crystal & space group & method & remark & result & experiment \\
\hline
SrSb2SnO6 & R3, no. 146 & G0W0+BSE & - & Eb^exc of the direct-exciton ground state 0.585 eV; lowest bright exciton energy 4.013 eV; BSE refractive index at 589 nm 2.175 & - \\
intermetallic AgAl3 & Pmmm, no. 47 & PET-OMAD-S (machine-learned potential) & without LO-TO splitting & ω_max(Γ) 291 1/cm & - \\
B3NP2 & Imm2, no. 44 & DFT-HSE06 & - & theoretical minimum direct energy gap 1.981 eV & - \\
Ag2CdSnS2Se2 & Fmm2, no. 42 & DFT-PBEsol & - & ΔEf -0.3 eV/atom & - \\
MgSbSeSI & C2/m & DFT-PBEsol & - & mean electronic dielectric constant ε∞ 9.570; isotropically averaged refractive index n(λ → ∞) 3.094 & - \\
ordered AgIn0.5Al0.5Te2 & I-4, no. 82 & PET-OMat-S+D3(BJ) (machine-learned potential) & - & bulk modulus B 45 GPa & - \\
zirconium cobalt arsenide (ZrCo2As2) & I4/mmm, no. 139 & MACE-MPA-0 (machine-learned potential) & - & c44 11.35 GPa; Poisson's ratio (Voigt–Reuss–Hill average) 0.424; polycrystalline P-wave velocity 4.575 km s⁻¹; polycrystalline transverse sound velocity 1.666 km s⁻¹; elastic Debye temperature θD 228.9 K & - \\
iodine monobromide & P21/c, no. 14 & HSE06+D3(BJ) & doubtful: it relaxed to a cell whose proportions differ from the given one's by over 8% & ΔEf -0.4 eV/atom & IBr (Cmc21): formation enthalpy = -2.5 kcal/mol (298 K) \\